Calculated properties

crystal & symmetry & system & theory & result \\
\hline
monoclinic In$_{5}$N$_{2}$As$_{2}$Sb & Cm, No. 8 & (010) facet, 8.0 Å film & r²SCAN & average distance from each atom to its closest neighbor 2.338 angstrom; slab thickness d between the centres of the outermost atoms 7.519 angstrom; separation of the closest pair of atoms 2.080 angstrom \\
BaN3Cl & P21/m & (010) surface, 8.9 Å film & HSE06 & average distance from each atom to its closest neighbor 1.858 angstrom; slab thickness d between the centres of the outermost atoms 7.264 angstrom; separation of the closest pair of atoms 1.154 angstrom \\
LaPdGe2 & Cmcm & (001) surface, 8.8 Å film & r²SCAN & average distance from each atom to its closest neighbor 2.665 angstrom; slab thickness d between the centres of the outermost atoms 6.804 angstrom; separation of the closest pair of atoms 2.442 angstrom \\
rhombohedral Ga$_{2}$Al$_{2}$N$_{3}$P & R3m, No. 160 & (11$\bar{2}$0) facet, 4.9 Å film & r²SCAN & average distance from each atom to its closest neighbor 1.909 angstrom; slab thickness d between the centres of the outermost atoms 4.450 angstrom; separation of the closest pair of atoms 1.806 angstrom \\
tetragonal LaNiCuSi$_{2}$ & P4/nmm, No. 129 & (100) facet, 8.2 Å film & r²SCAN & average distance from each atom to its closest neighbor 2.492 angstrom; slab thickness d between the centres of the outermost atoms 6.209 angstrom; separation of the closest pair of atoms 2.292 angstrom \\
tetragonal Pd$_{4}$Au$_{5}$ & I4/mmm, No. 139 & (100) facet, 17.0 Å film & r²SCAN & average distance from each atom to its closest neighbor 2.792 angstrom; slab thickness d between the centres of the outermost atoms 15.63 angstrom; separation of the closest pair of atoms 2.752 angstrom \\
orthorhombic PdGa$_{3}$ & Cmcm, No. 63 & (100) facet, 8.5 Å film & r²SCAN & average distance from each atom to its closest neighbor 2.504 angstrom; slab thickness d between the centres of the outermost atoms 7.001 angstrom; separation of the closest pair of atoms 2.446 angstrom \\
orthorhombic Ti$_{2}$N$_{2}$O & Cmc2$_{1}$, No. 36 & (010) facet, 6.0 Å film & HSE06 & average distance from each atom to its closest neighbor 1.787 angstrom; slab thickness d between the centres of the outermost atoms 5.822 angstrom; separation of the closest pair of atoms 1.734 angstrom \\
CaRuSn & - & (100) slab, about 9 Å thick (on the ordered crystal's own axes), with Sr for the outermost Ca & PBEsol & average distance from each atom to its closest neighbor 2.729 angstrom; thickness excluding van der Waals radii 7.274 angstrom; nearest-neighbour distance from a substitution site to the rest of the slab 3.115 angstrom \\
tetragonal Mg$_{6}$CuZn & I4/mmm, No. 139 & (100) facet, 8.8 Å film & r²SCAN & average distance from each atom to its closest neighbor 2.816 angstrom; slab thickness d between the centres of the outermost atoms 6.942 angstrom; separation of the closest pair of atoms 2.606 angstrom \\
MgCd$_{2}$S$_{3}$ & - & (10$\bar{1}$0) slab, about 10 Å thick ({211} on the underlying cubic axes), with Hg for the outermost Cd & PBEsol & average distance from each atom to its closest neighbor 2.498 angstrom; thickness excluding van der Waals radii 8.478 angstrom; nearest-neighbour distance from a substitution site to the rest of the slab 2.458 angstrom \\
Y2Cr2C3 & C2/m & (010) surface, 5.0 Å film & r²SCAN & average distance from each atom to its closest neighbor 2.035 angstrom; slab thickness d between the centres of the outermost atoms 3.666 angstrom; separation of the closest pair of atoms 1.804 angstrom \\